The (011) face of KNbNd$_{2}$O$_{6}$ [P2$_{1}$/c, No. 14] (against: TiO2) was studied in band alignment (HSE06, as a correction to r²SCAN+rVV10) (remark: about 0.7 eV more on a face of like energy; 4f levels left out), where its hole barrier height from rutile TiO$_{2}$ (HSE06) equals -3.58 eV and its limiting carrier injection barrier from rutile TiO$_{2}$ (HSE06) equals -3.58 eV.